First-principles data

Task: estimate the optB88-vdW//r2SCAN+rVV10 result for a full inhibitor layer of trimethoxy(propyl)silane (bound by Si(nPr)(OMe)3 + H* → SiC5H13O2* + CH4O) on amorphous SiO2 with 4.1×10¹⁴ OH/cm² (1.45 nm² cell, 2.8 molecules per nm²) (remark: r2SCAN+rVV10 missed its lab check on layers' densities and losses; one patch of a glass that a learned potential made; the slab has a lower form; this layer may not form).
Answer: mean ΔE_r per molecule -0.88 eV and ΔE for re-adding the most weakly bound molecule to the layer -0.98 eV

Task: estimate the DFT-r2SCAN result for P42/nmc tetragonal ZrO2:(Y,F), Y on 12.5% of cation sites, F on 6.25% of anion sites (stress-free, one quasi-random Zr28Y4O60F4 cell) (remark: not checked against measurements).
Answer: shortest lattice parameter of the pseudocubic cell 5.141 angstrom, pseudocubic lattice parameter b_pc, with a_pc ≤ b_pc ≤ c_pc 5.143 angstrom and pseudocubic long-axis length 5.251 angstrom

Task: estimate the DFT-r2SCAN result for the antiphase boundary on (110) in GaSb [F-43m] (with 2×10²⁰ free electrons per cm³) (remark: not checked against measurements).
Answer: fault energy per unit area 195 mJ/m²

Task: estimate the r2SCAN+rVV10 result for the reaction ZnEt* → Zn* + Et* (further dissociation; following ZnEt2 → ZnEt* + Et*; the grafted Zn is bonded to three Mo of the surface) on bare Mo(110) (1.12 nm² cell).
Answer: ZPVE correction to the activation barrier -0.06 eV and ΔZPE of reaction -0.07 eV

Task: estimate the r2SCAN with semicore states result for an O atom (bonded to 2 In and 2 Zn at 2.02 to 2.18 Å) in a-InZnO (In:Zn = 1:1) (defect-free, quenched sample 4) (remark: such values missed their lab check; a learned potential made the glass).
Answer: ¹⁷O quadrupole coupling constant (C_Q) -2.37 MHz

Task: estimate the CCSD(T)//ωB97X-D3(BJ) result for the removal of one hydrogen atom from an isolated NiPr molecule to leave (CH3)2CN (parent molecule: isopropylnitrene) (remark: not checked against measurements).
Answer: bond strength (BDE, 0 K) 1.14 eV

Task: estimate the rev-vdW-DF2 with HSE06 band edges result for O on C's site in 3C-SiC [F-43m] (with the pure elements as reservoirs) (remark: not checked against measurements).
Answer: defect formation energy E^f for a mid-gap Fermi level -2.40 eV and favoured charge state with the Fermi energy at the middle of the band gap 2 e

Q: What does DFT-r2SCAN give for interstitial C near the interface of SiO2 on the polar faces of 4H-SiC (0.7 Å into the 4H-SiC from interface 2, the C face, (000-1), of 4H-SiC against SiO2, bonded to 1 C + 3 Si at charge +2, bonded to 1 C + 1 H + 2 Si at charge -2) (remark: one site in one model; the same calculation in HSE06 missed its lab check)?
A: The Fermi level above the 4H-SiC VBM at which charge states +2 and +1 have equal formation energy is 0.12 eV and the Fermi level above the 4H-SiC VBM at which charge states +1 and 0 have equal formation energy is 0.82 eV.